amorphous InGaZnO$_4$, Zn atom (neighbours O at 1.98, 2.00 and 2.00 Å; H at 1.66 Å; nearest metal Zn at 2.66 Å; 1.66 Å from the defect) at an O vacancy holding two H (charge +2; as one H on metal and a hydroxyl; the missing O was bonded to 1 Ga and 3 Zn; nearest metals Zn at 1.8 Å, Zn at 1.9 Å, Zn at 2.7 Å, Ga at 3.1 Å and In at 3.4 Å) by LAK on r2SCAN geometries (remark: such values missed their lab check; a learned potential made the glass) => quadrupole coupling C_Q of ⁶⁷Zn -13.0 MHz, field-gradient asymmetry η 0.50
amorphous In-Ga-Zn-O (In:Ga:Zn = 2:1:2), Zn atom (bonded to 3 O and 1 H; to 4 O without the defect; 1.99 Å from the defect) at an O vacancy holding one H (charge -1; as H on metal; the missing O was bonded to 2 In and 2 Zn; nearest metals Zn at 2.0 Å, In at 2.1 Å, In at 2.3 Å, Zn at 2.4 Å and Ga at 2.7 Å) by HSE06 on r2SCAN geometries (remark: such values missed their lab check; a learned potential made the glass; it may ionize in a larger cell; metals trap two of the electrons, and in HSE06 such forms are almost never as stable as charge +1) => quadrupole coupling C_Q of ⁶⁷Zn 20.6 MHz
amorphous InZnO_x (In/Zn = 1/2), Zn atom (bonded to 5 O; 3.38 Å from the defect) at an O vacancy (charge +2; the missing O was bonded to 3 In and 2 Zn; nearest metals Zn at 2.2 Å, In at 2.4 Å, In at 2.4 Å, Zn at 2.4 Å and In at 2.6 Å) by DFT (r2SCAN) (remark: such values missed their lab check; a learned potential made the glass) => quadrupole coupling C_Q of ⁶⁷Zn 16.7 MHz, field-gradient asymmetry η 0.17
amorphous In-Ga-Zn-O (In:Ga:Zn = 5:1:3), Zn atom (bonded to 4 O; 3.73 Å from the defect) at an O vacancy holding one H (charge +1; as H on metal; the missing O was bonded to 2 In, 1 Ga and 1 Zn; nearest metals In at 2.0 Å, In at 2.2 Å, Zn at 2.5 Å, Ga at 2.8 Å and Zn at 3.6 Å) by DFT (r2SCAN) (remark: such values missed their lab check; a learned potential made the glass; the structure isn't a minimum in HSE06) => quadrupole coupling C_Q of ⁶⁷Zn 17.9 MHz, field-gradient asymmetry η 0.87
amorphous In-Ga-Zn-O (In:Ga:Zn = 1:1:2), Zn atom (bonded to 4 O; 2.97 Å from the defect) at an O vacancy (charge 0; the missing O was bonded to 2 In and 2 Zn; nearest metals Zn at 1.7 Å, In at 1.7 Å, In at 2.3 Å, Zn at 3.0 Å and Ga at 3.5 Å) by HSE06 on r2SCAN geometries (remark: such values missed their lab check; a learned potential made the glass; the structure isn't a minimum in HSE06) => quadrupole coupling C_Q of ⁶⁷Zn 37.2 MHz
amorphous In-Ga-Zn-O (In:Ga:Zn = 3:1:2), Zn atom (neighbours O at 1.93, 2.00 and 2.04 Å; H at 1.67 Å; nearest metal Zn at 2.66 Å; 1.67 Å from the defect) at an O vacancy holding one H (charge +1; as H on metal; the missing O was bonded to 2 In and 2 Zn; nearest metals Zn at 1.9 Å, In at 2.1 Å, In at 2.9 Å, Zn at 3.1 Å and Ga at 3.1 Å) by DFT (r2SCAN) (remark: such values missed their lab check; a learned potential made the glass) => quadrupole coupling C_Q of ⁶⁷Zn 18.4 MHz, field-gradient asymmetry η 0.72
amorphous GaZnO_x (Ga/Zn = 1/5), Zn atom (bonded to 4 O; 3.09 Å from the defect) at interstitial H (charge +1; as a hydroxyl; nearest metals Ga at 2.3 Å, Zn at 2.6 Å, Ga at 2.7 Å, Zn at 2.9 Å and Zn at 3.1 Å) by DFT (r2SCAN) (remark: such values missed their lab check; a learned potential made the glass) => quadrupole coupling C_Q of ⁶⁷Zn -22.6 MHz, field-gradient asymmetry η 0.46
amorphous In-Ga-Zn-O (In:Ga:Zn = 1:3:6), Zn atom (with a share of the trapped electrons; neighbours O at 1.95, 2.02 and 2.27 Å; nearest metal In at 2.60 Å; 3.53 Å from the defect) at interstitial H (charge -1; as a hydroxyl; nearest metals Zn at 2.4 Å, Zn at 2.5 Å, Zn at 2.6 Å, Ga at 2.6 Å and Zn at 3.0 Å) by LAK on r2SCAN geometries (remark: such values missed their lab check; a learned potential made the glass; metals trap two of the electrons, and in HSE06 such forms are almost never as stable as charge +1; includes a lasting rearrangement of the glass; the sign means little, as η is near 1) => quadrupole coupling C_Q of ⁶⁷Zn -25.0 MHz, field-gradient asymmetry η 0.95